When tetragonal TiVGa2 (P4/mmm, No. 123) is calculated with r2SCAN meta-GGA, the states at the Fermi level per eV per atom of its element (Ti 3d) is 0.85, the states at the Fermi level per eV per atom of its element (V 3d) is 0.67, the states at the Fermi level per eV per atom of its element (Ga 4s) is 0.010 and the states at the Fermi level per eV per atom of its element (Ga 4p) is 0.12.